With r²SCAN+rVV10, we obtain for ClGaGe (space group No. 63) a layer spacing in the crystal of 8.92 Å and a shortest contact between layers of 3.58 Å.
Calculations on the C2H6K3O8P(100) surface (space group No. 2) (half a layer of O termination above H, from the bulk band edges) with r²SCAN+rVV10 yield an ionization energy of 5.78 eV.
With DFT-r2SCAN, we obtain for the Ga2PdTm(001) surface (space group No. 63) (Ga termination above TmPd) a tensile surface stress averaged over directions of 1.3 N/m.
With r²SCAN with HSE06 band edges, we obtain for Cd replacing Ag (CdAg) in fischesserite (Ag3AuSe2) a transition level above valence band (+1/0) of 0.88 eV and a transition level below conduction band (+1/0) of 0.01 eV.
Calculations on a (11-20) slab of potassium hexahydroxoplumbate(IV) (space group No. 148) (half a layer of H termination above O, half a layer of H and O) with DFT-r2SCAN yield a filled surface states above valence top of 0.12 eV and a tensile surface stress averaged over directions of 0.0 N/m.
Calculations on the CrB-type yttrium monosilicide(010) surface (Y termination above Si) with DFT-r2SCAN yield an outer atoms move out from slab middle (Y) of -0.09 Å.
With DFT-HSE06, we obtain for vacancy-mediated Be diffusion on the Zn sublattice in zinc-blende ZnS (2- charge state) a migration barrier (in all three dimensions) of 1.74 eV and a top of the highest hop in which the guest moves of 1.74 eV.
With DFT-r2SCAN, we obtain for the LuO3Y(11-1) surface (space group No. 5) (O termination above LuO, O and 2 Y, from the bulk band edges) an ionization energy of 5.00 eV.
With r²SCAN with HSE06 band edges, we obtain for Ti replacing Ta (TiTa) in scandium tantalate (space group No. 30) an emission width at 300 K (electron capture at charge 0) of 0.69 eV.
Calculations on the CuMgP2Y(10-12) surface (space group No. 156) (P termination above Mg, from the bulk band edges) with DFT-r2SCAN yield an ionization energy of 3.75 eV.
Calculations on Hf replacing Y (HfY) in B1 yttrium nitride (in the growth that favours it most) with r²SCAN with HSE06 band edges (remark: further charges may be stable; Its formation energy is below zero at every Fermi level, so either the crystal takes up this defect in bulk, or a competing phase that would limit it isn't listed) yield a formation energy with Fermi level in mid gap of -0.98 eV.
Calculations on Pb on Bi's site in Bi2Se2S (space group Pnma) (site 4c at 0.01 0.25 0.17, in the growth that favours it most) with r²SCAN+rVV10 with HSE06 band edges yield a formation energy with Fermi level at valence band top (charge +2) of 0.39 eV, a formation energy with Fermi level at valence band top (charge +1) of 0.37 eV, a formation energy with Fermi level at valence band top (charge 0) of 0.92 eV and a formation energy with Fermi level at valence band top (charge -1) of 0.94 eV.
Calculations on HfTa2Te6 (space group No. 12) with r²SCAN+rVV10 yield an energy of formation of -0.57 eV/atom.
Calculations on Be on In's site next to Sn on In's site in zinc-blende InP (space group F-43m) with DFT-HSE06 (remark: shallow levels aren't counted) yield an only stable charge of 0 e.
Calculations on S on Sn's site in 4H-SnS2 (space group P63mc) with r²SCAN+rVV10 with HSE06 band edges (remark: further charges may be stable) yield a transition level above valence band (+1/0) of 0.30 eV and a transition level below conduction band (+1/0) of 1.85 eV.
Calculations on the Al4FeGe2Y2(103) surface (space group No. 139) (Y termination above Al) with DFT-r2SCAN yield a tensile surface stress averaged over directions of 0.8 N/m.